low-density a-InGaZnO$_4$ model with ρ = 5.53 g·cm⁻³, O atom (bonded to 1 In, 1 Ga and 1 Zn; 3.53 Å from the defect) at interstitial H (charge -1; as H on metal; nearest metals Zn at 1.7 Å, Zn at 1.9 Å, Zn at 2.1 Å, Ga at 2.7 Å and Zn at 2.7 Å)
functional: r²SCAN
remark: not checked against measurements; a learned potential made the glass; usually not the lowest form at this charge; without the cell's charged background, about 0.2 eV higher per unit of positive charge; with the core hole its sign may differ
initial-state oxygen 1s core-electron binding energy minus its mean value in the film without defects: -0.73 eV
initial-state chemical shift of the O 1s XPS binding energy from the same atom's defect-free value: -0.12 eV